Calculated properties

When a Zn atom (bonded to 4 O and 1 H; to 5 O without the defect; 2.17 Å from the defect) at an O vacancy holding one H (charge +1; as H on metal; the missing O was bonded to 2 In and 2 Zn; nearest metals In at 2.2 Å, Zn at 2.3 Å, Zn at 3.2 Å, In at 3.3 Å and Ga at 3.5 Å) in low-density non-crystalline InGaZnO$_{4}$ (mass density 5.24 g/cm³) is calculated with DFT (r2SCAN) (remark: not checked against measurements; a learned potential made the glass; includes a lasting rearrangement of the glass; without the cell's charged background, about 0.2 eV higher per unit of positive charge; with the core hole its sign may differ), the ΔE$_{B}$(Zn 1s, initial state) with respect to the pristine-film Zn average is 0.24 eV and the initial-state Zn 1s core-level binding energy shift relative to the same atom in the defect-free structure is 0.19 eV.